Task: estimate the HSE06 ΔSCF on r2SCAN+rVV10 geometries result for a surface Al atom (bonded to 3 O, and to C of the adsorbate; 0.7 Å above the adsorbate-free surface's top heavy atom) beside reacted SiMe3(OMe) (split into C3H9OSi (on Al and O) and CH3 (on Al)) on clean α-Al2O3(0001) surface (coverage 0.73 per nm²) (remark: its lab check passed, but had no case like this; its calibration, in a metal, may not carry over; other products may be lower).
Answer: core-level Al 2p3/2 binding energy (from the vacuum level of the adsorbate-free surface, calibrated to one measured line) 77.91 eV

Q: What does r2SCAN ΔSCF on r2SCAN+rVV10 geometries give for a surface Al atom (bonded to 6 Ni and 2 Al, and to Cl of the adsorbate; 0.2 Å above the adsorbate-free surface's top heavy atom; one of 4 alike) beside intact adsorbed MoCl5 on bare (110) face of NiAl (coverage 1.08 per nm²) (remark: its lab check passed, but had no case like this; may be in another magnetic state; its calibration, in a metal, may not carry over)?
A: The core-level Al 2p3/2 binding energy (from the Fermi level, calibrated to one measured line) is 72.04 eV.

Task: estimate the r2SCAN ΔSCF on r2SCAN+rVV10 geometries result for a surface Al atom (bonded to 6 Ru and 4 Al, and to W of the adsorbate; 0.1 Å below the adsorbate-free surface's top heavy atom) beside reacted W(CO)6 (split into C4O4W (on Al and Ru) and 2 × CO (on Ru)) on bare RuAl(110) (coverage 1.00 per nm²) (remark: its lab check passed, but had no case like this; its calibration, in a metal, may not carry over; other products may be lower).
Answer: core-level Al 2p3/2 binding energy (from the Fermi level, calibrated to one measured line) 71.80 eV

Task: estimate the HSE06 ΔSCF on r2SCAN+rVV10 geometries result for a surface Al atom (bonded to 3 N, and to Cl of the adsorbate; 1.7 Å below the adsorbate-free surface's top heavy atom) beside reacted AlCl3 (split into AlCl2 (on Al and F) and Cl (on Al)) on AlN(0001) surface with three F atoms per four surface Al atoms (coverage 1.00 per nm²) (remark: its lab check passed, but had no case like this; the slab has an unscreened polarization field; the slab's own field lowers the top's lines by roughly 0.55 eV against the substrate's; its calibration, in a metal, may not carry over; other products may be lower).
Answer: core-level Al 2p3/2 binding energy (from the vacuum level of the adsorbate-free surface, calibrated to one measured line) 79.91 eV